glassy InGaZnO4, O atom (bonded to 1 In, 1 Ga and 2 Zn; 2.94 Å from the defect) at interstitial H (charge -1; as a hydroxyl; nearest metals Zn at 2.6 Å, Zn at 2.7 Å, In at 2.7 Å, Ga at 3.1 Å and Ga at 3.3 Å) by r2SCAN (remark: such values missed their lab check; a learned potential made the glass; metals trap two of the electrons, and in HSE06 such forms are almost never as stable as charge +1; includes a lasting rearrangement of the glass) -> ¹⁷O quadrupole coupling constant (C_Q) 2.11 MHz, asymmetry η_Q of the quadrupole coupling tensor 0.68